Simulation summary

| crystal | system | method | remark | isotropic part of the ⁷⁵As hyperfine interaction [MHz] | axial hyperfine interaction parameter b for ⁷⁵As (where A∥ = a + 2b) [MHz] |
|---|---|---|---|---|---|
| cubic GaAs | Mn_Ga, charge -1, spin 5/2, about Td symmetry, nucleus: As with 3 Ga at 2.42 Å and 1 Mn at 2.51 Å, 2.51 Å from the atom with the most spin, mean of 4 alike | r²SCAN on HSE06 geometries | the isotropic part lacks core polarization; in a test radical the isotropic part was over 25% off the all-electron value | 7.54 | -0.61 |